DFT results

| crystal | space group | method | result | lab value |
|---|---|---|---|---|
| monoclinic Sr$_{2}$FeF$_{6}$ | P2$_{1}$/c | DFT-HSE06 | sizes of the largest moments within atomic spheres (Fe) 3.42 μB | - |
| triclinic C$_{12}$H$_{18}$Fe$_{3}$N$_{4}$O$_{18}$ | P$\bar{1}$ | DFT-HSE06 | sizes of the largest moments within atomic spheres (Fe) 3.48 μB | - |
| ZnMn3Nb2O9 | P3c1 | DFT-HSE06 | sizes of the largest moments within atomic spheres (Mn) 4.22 μB | - |
| Ag2AuF6 | C2/c | DFT-HSE06 | sizes of the largest moments within atomic spheres (Ag) 0.32 μB; sizes of the largest moments within atomic spheres (F) 0.13 μB | - |
| rhombohedral Ni$_{2}$PdPtTe$_{6}$ | R3 | DFT-HSE06 | sizes of the largest moments within atomic spheres (Ni) 1.08 μB | - |
| FeOF | P41212 | DFT-HSE06 | sizes of the largest moments within atomic spheres (Fe) 3.89 μB | FeOF (tetragonal, P42/mnm): ordered moment = 4.8 μB (for Fe, neutron diffraction) |
| Cs₂UBr₄F₂ | C2/m | DFT-HSE06 | sizes of the largest moments within atomic spheres (U) 1.59 μB | - |
| rhombohedral InAlCr$_{2}$O$_{6}$ | R3 | DFT-HSE06 | sizes of the largest moments within atomic spheres (Cr) 2.50 μB | - |
| Cs3SrCr2Br9 | P-3m1 | DFT-HSE06 | sizes of the largest moments within atomic spheres (Cr) 3.62 μB | - |
| monoclinic V$_{3}$O(PO$_{4}$)$_{3}$ | P2$_{1}$/m | DFT-HSE06 | sizes of the largest moments within atomic spheres (V) 1.54 μB | - |
| orthorhombic RbSrVF$_{6}$ | Imma | DFT-HSE06 | sizes of the largest moments within atomic spheres (V) 1.52 μB | - |
| trigonal Ag$_{2}$FeF$_{8}$ | P$\bar{3}$m1 | DFT-HSE06 | sizes of the largest moments within atomic spheres (Fe) 3.59 μB; sizes of the largest moments within atomic spheres (Ag) 0.59 μB | - |
| AgHg(SO4)2 | C2/m | DFT-HSE06 | sizes of the largest moments within atomic spheres (Ag) 0.55 μB | - |
| monoclinic Rb$_{3}$Co$_{2}$F$_{9}$ | C2 | DFT-HSE06 | sizes of the largest moments within atomic spheres (Co) 3.11 μB; sizes of the largest moments within atomic spheres (F) 0.17 μB | - |
| rhombohedral NiFe(PO$_{4}$)$_{2}$ | R3 | DFT-HSE06 | sizes of the largest moments within atomic spheres (Fe) 4.14 μB; sizes of the largest moments within atomic spheres (Ni) 1.80 μB; sizes of the largest moments within atomic spheres (O) 0.41 μB | - |
| monoclinic KIrF$_{5}$ | C2/c | DFT-HSE06 | sizes of the largest moments within atomic spheres (Ir) 0.52 μB | - |